Formula; Symmetry; System; Method; Result
beta-Si3N4; P63/m; +0.8% biaxial strain in the (0001) plane; GGA-PBEsol; "energy relative to the unstrained structure 2.199 meV per atom; avg. in-plane stress (+ = tension) 4.348 GPa"
intermetallic MnFe₂; P3̄m1, trigonal; -; GGA-PBE; "D(E) averaged from about 0.2 eV below to about 0.2 eV above E_F 1.724 states/eV per atom; Fermi velocity averaged over the Fermi surface 2.810 10⁵ m/s"